DFT results

Cu₄Ga₃Sn₃ in P3m1 / r²SCAN / theoretical band gap: 0.00 eV
Ge4SeTe3 in Cm / GW (G₀W₀@HSE06) / theoretical band gap: 0.53 eV
La₄O₇Pd in C2/m / r²SCAN0 / theoretical band gap: 3.23 eV
YTiGe in P4/nmm / HSE06 / theoretical band gap: 0.00 eV
Cr₃Hf₂N₆Nb in P3m1, pressure: 2.5 GPa / PBEsol / theoretical band gap: 0.00 eV
MnS₂Zn in P3m1, opposite spins on successive (0001) layers / r²SCAN / theoretical band gap: 1.45 eV
As₃I₂NaO₄ in Amm2, pressure: 4 GPa / TASK / theoretical band gap: 0.97 eV
Sr2Pd3CuBi4 in P-4m2, -2.4% uniaxial strain along [100], other dimensions held / PBEsol / theoretical band gap: 0.00 eV
AsSbTe₃ in C2/m / HSE06+D3(BJ) / theoretical band gap: 0.47 eV
Lu₂Pt₅Si₂ in P4/mmm / HSE06 / theoretical band gap: 0.00 eV
Ir₅Mn₂RhZr₈ in Cm / HSE06 / theoretical band gap: 0.00 eV
AgBPt in P3̄m1, under uniaxial strain of -2% in the [112̄0] direction / r²SCAN+D3(BJ)-ATM+SOC / theoretical band gap: 0.00 eV